DFT results

crystal; symmetry; system; functional; result
spinel In2MgO4; Fd-3m; -; PBEsol; V/N 12.8 Å^3/atom
ordered PtGe0.5Si0.5(010) slab; P21/m; film thickness 7.3 Å; PET-OMAD-S (machine-learned potential); surface energy 1.50 J/m²
NiCo2Fe3; P2/m; -; BLYP; "electronic density of states near the Fermi level (within about 0.4 eV) 1.022 states/eV per atom; electron spin polarization in an energy window around EF -68.62 %; largest single-site spin moment (m_max) 2.703 μ_B"
alpha-NaS; P-62m; (10-10) surface, 17.5 Å film; PBEsol; surface energy 0.48 J/m²
MnSiSb2; P3m1; (11-20) surface, 4.0 Å film; LDA; net magnetic moment μ 1.24 μB per atom
rocksalt HfC; Fm-3m; substitutional N on the C site (NC), 1 out of 16; LDA; electronic density of states near the Fermi level (within about 0.4 eV) 0.146 states/eV per atom
Mg3SiGe2N6; P31m; -; PBEsol; V/N 11.6 Å^3/atom
Al2Cs2SO3; R-3m; -; PBE; "mean electronic dielectric constant ε∞ 3.376; long-wavelength index of refraction (isotropic average) 1.837; birefringence Δn (ne − no) 0.053"
Zr2HfGeO8; Pmmm; -; PBEsol; "crystal density 6.528 g/cm³; ⟨dNN⟩ 2.014 angstrom; lattice parameter a 3.150 angstrom; lattice constant b 6.691 angstrom; length of lattice vector c 6.778 angstrom; mean Zr–neighbor distance (6 nearest neighbors) 2.089 angstrom"
Ge3Si3N8; P-6; neutral N-on-Si antisite, 28-atom cell; PBE; "mean outward NN displacement Δr around the defect -0.012 angstrom; largest displacement of a host atom 0.334 angstrom"
ZnCdMgO3(11-20) slab; P3m1; film thickness 9.4 Å; PBE; theoretical minimum vertical band gap 0.841 eV
Ge2AsP; -; sheet; revPBE; electron affinity χ 3.73 eV